crystal	symmetry	system	theory	result
PdNi2B	Cmcm	B-site C, site fraction 1/6	PET-MAD-S 1.6 (machine-learned potential)	substitution energy 1.68 eV
TiSn3SSe7	P3m1	-	HISS	calculated maximum bandgap in the neighbourhood of the Fermi energy 1.104 eV; calculated HOMO-LUMO energy gap ΔEHL 1.104 eV